Q: What does r2SCAN meta-GGA give for CuOSc3 (Cmcm)?
A: The incompressibility is 107 GPa.

Task: estimate the r²SCAN+U result for NbO4V (C2/m).
Answer: incompressibility 162 GPa